Computed values

According to PBEsol (partly with r2SCAN force constants) + T-matrix and Boltzmann transport, a Se dopant on a C site in 4H-SiC (polytype 4H, site C_h, q = +2, N<sub>def</sub> = 1E20 cm^-3, carrier scattering excluded) (remark: the same calculation in r2SCAN missed its lab check on dopants that give free carriers; the defect's scattering is probably a little low) has an avg. phonon-defect scattering rate (ΔIFC only, f = 2 THz) of 0.070 ns⁻¹, an avg. phonon-defect scattering rate (ΔIFC only, f = 3 THz) of 0.37 ns⁻¹, an avg. phonon-defect scattering rate (ΔIFC only, f = 4 THz) of 1.3 ns⁻¹, an avg. phonon-defect scattering rate (ΔIFC only, f = 6 THz) of 13 ns⁻¹, an avg. phonon-defect scattering rate (ΔIFC only, f = 8 THz) of 120 ns⁻¹ and an avg. phonon-defect scattering rate (ΔIFC only, f = 12 THz) of 56 ns⁻¹.